First-principles data

clean (100)-oriented TiN surface, full inhibitor layer of (dimethylamino)dimethyl(octyl)silane (bound by SiMe2(nOct)(NMe2) → SiC12H28N* + ½ H2), 1.78 nm² cell, 1.1 molecules per nm² by RPBE//r2SCAN+rVV10 (remark: r2SCAN+rVV10 missed its lab check on layers' densities and losses; this layer may not form) => mean ΔE$_{rxn}$ per molecule 1.94 eV
amorphous HfO$_2$ surface with an OH density of 6.7 nm⁻², full inhibitor layer of (dimethylamino)dimethyl(octyl)silane (bound by SiMe2(nOct)(NMe2) + H* → SiC10H23* + C2H7N), 1.19 nm² cell, 2.5 molecules per nm² by r2SCAN+rVV10 (remark: this method missed its lab check on layers' densities and losses; one patch of a glass that a learned potential made; sensitive to the site; this layer may not form) => mean ΔE$_{rxn}$ per molecule -1.21 eV